Calculated properties

According to HSE06 on r2SCAN+rVV10 geometries, polar orthorhombic (Pca21) ZrO₂ with Ca on 3.12% of the cation sites and compensating vacancies on 1.56% of the O sites ((111) film at 0% biaxial strain, one quasi-random Zr31CaO63 cell, uniform polarization reversal with the polar and spacer layers swapping roles) (remark: not checked against measurements) has a ΔE_sw (switching barrier) of 39.9 meV per formula unit.
At the r2SCAN meta-GGA level, Sc-doped wurtzite AlN with Sc on 50% of cation sites ((0001) film at 0% biaxial strain, one quasi-random Al24Sc24N48 cell, uniform polarization reversal through the layered hexagonal structure) (remark: not checked against measurements) shows a ΔE_sw (switching barrier) of 100.6 meV per formula unit and an energy difference between the reversed and initial states at fixed dopant positions of 2.4 meV per formula unit.
At the DFT (PBEsol) level, polar Pca2₁ HfO₂ with cation-site Nb and anion-site N fractions of 6.25% and 3.12% respectively (stress-free, one quasi-random Hf30Nb2O62N2 cell, uniform polarization reversal with the polar and spacer layers swapping roles) (remark: not checked against measurements) shows a ΔE_sw (switching barrier) of 81.6 meV per formula unit, an energy difference between the reversed and initial states at fixed dopant positions of 2.9 meV per formula unit and a spontaneous polarization P_s (half the switched charge along c) of 55.4 μC/cm2.
According to r2SCAN+rVV10, the wurtzite polymorph of ZnO ((0001) film at 0% biaxial strain, uniform polarization reversal through the layered hexagonal structure) (remark: not checked against measurements) has a ΔE_sw (switching barrier) of 251.5 meV per formula unit.